BaZrP2 in R-3m by DFT (LDA) => V/N 23.4 Å³/atom
Ti3Mo2Cu in P4/mmm by DFT-r2SCAN => electrical resistivity at 300 K 40.5 μΩ cm
MgNi2Zn3 in P6/mmm, on the lattice of MgPd2Zn3 by PBEsol+DMFT => maximum dynamically screened moment of a d shell in the paramagnetic state 0.069 μB, largest instantaneous d-shell magnetic moment 0.918 μB, quasiparticle mass renormalization 1.260
In4GeSb2S in I-42m by r²SCAN+rVV10+SOC => calculated electronic band gap 0.00 eV
MnCo4Ga3 in R-3m by PBEsol+SOC => electronic density of states near the Fermi level (within about 0.2 eV) 0.537 states/eV per atom, highest spin moment of any atom 3.017 μB, magnitude of the largest atomic orbital magnetic moment 0.016 μB
stannite Cu2HgSiTe4, +3% isotropic strain within the (110) plane by DFT (LDA) => E(ε) − E(0) 15.30 meV atom⁻¹, avg. in-plane stress (+ = tension) 2.952 GPa
HfGeO4 in Pmmm by DFT-r2SCAN => wavenumber of the lowest-lying optical phonon at the Brillouin zone centre (negative if imaginary) 58.26 cm⁻¹
Cu4AlGaS6 in Cm by DFT-r2SCAN => theoretical density 4.142 g/cm³, ⟨dNN⟩ 2.258 Å, lattice constant a 6.467 Å, cell parameter along the b axis 11.16 Å, lattice constant c 6.466 Å, angle between the a and c axes of the conventional cell 111.1 deg